Computed values

According to r2SCAN, MoRh2B4 (Immm) has a G of 148 GPa, a Young's modulus E of 385 GPa, a Poisson's ratio of 0.30, a calculated density of 8.83 g cm⁻³, an incompressibility K of 318 GPa and a universal anisotropy factor A_U of 0.07. According to r2SCAN+rVV10, TcHg2TlF6 (P21/m, #11) has an average net Bader charge per Tl atom of 0.88 e, an average net Bader charge per Hg atom of 0.41 e, an average net Bader charge per Tc atom of 2.42 e and an average net Bader charge per F atom of -0.69 e. At the HSE06 level, CsSbP2S7 (C2, #5) shows a calculated E_gap of 2.77 eV. According to r2SCAN, SnAl2Ga3Ba5 (P-6m2, #187) has a plasma energy of 1.90 eV, a v_F,rms of 3.32 ×10⁵ m/s, a figure of merit ρ_0λ of 48.8 ×10⁻¹⁶ Ω m², a smallest principal plasma frequency of 1.53 eV, a highest plasma frequency ω_p in any direction of 2.47 eV and a best-axis ρλ of 33.0 ×10⁻¹⁶ Ω m². According to r2SCAN, BaPrSn2S6 (Pmc21) has a DOS effective mass m_d* of the conduction band of 0.31 mₑ, an effective density of states in the conduction band at room temperature of 4.4e+18 cm^-3, a splitting between the lowest and second-lowest conduction bands of 0.34 eV, an effective mass of holes of 5.1 mₑ, a DOS effective mass m*_DOS (holes) of 4.0 mₑ and a valence band effective density of states N_v at room temperature of 2e+20 cm^-3. According to r2SCAN, Y6CO2N3 (C2/m, #12) has an average net Bader charge per Y atom of 1.90 e, an average net Bader charge per C atom of -2.31 e, an average net Bader charge per O atom of -1.54 e and an average net Bader charge per N atom of -2.00 e. At the r2SCAN level, In2Ni4ZrSc (P-6m2, #187) shows an average net Bader charge per Sc atom of 1.57 e, an average net Bader charge per Zr atom of 1.59 e, an average net Bader charge per Ni atom of -0.81 e and an average net Bader charge per In atom of 0.05 e. At the r2SCAN+rVV10 shifted to the HSE06 gap level, BiMgK (P4/nmm, #129) shows a RI at 589 nm (polarization ⊥ c) of 3.64 and an index of refraction for c-polarized light (589 nm) of 3.50. According to r2SCAN+rVV10, Bi2SnAu (P4/nmm, #129) has an electronic density of states N(E_F) with SO coupling of 0.50 per eV per atom. At the r2SCAN+rVV10 level, Y6GeTe2Se3 (C2/m) shows a L* value of 57, a CIELAB a* of -3, a b* of -3 and a C* value in CIELAB color space of 4. At the r2SCAN+rVV10 level, Pr(NH2SO3)3·2H2O (P-1, #2) shows an in-plane conduction-band effective mass of 5.9 mₑ, a DOS effective mass m_d* of the conduction band of 2.9 mₑ, an effective density of states in the conduction band at room temperature of 1.2e+20 cm^-3, a splitting between the lowest and second-lowest conduction bands of 0.01 eV, an effective mass of holes of 23 mₑ and a hole eff. mass (in-plane) of 37 mₑ. According to r2SCAN, RuNb3 (Cmcm, #63) has a hyperbolic window width of 0.00 eV and an average imaginary part of the interband relative permittivity (800–2500 nm) of 61. According to r2SCAN, PuCuNaS3 (Cmcm, #63) has a V/N of 21.5 Å^3/atom. According to r2SCAN, Ir5AuS8 (F-43m, #216) has a μ_0M of 0.094 T and a degree of spin polarisation at the Fermi energy of 96 %. According to r2SCAN, CaRhAl5 (P4/mmm) has an interband part of Im ε(ω) at a photon energy of 3 eV of 13 and an interband part of Im ε(ω) at a photon energy of 5 eV of 9.0. According to r2SCAN, InRh2Zr2 (P4/mbm, #127) has an average imaginary part of the interband relative permittivity (800–2500 nm) of 46.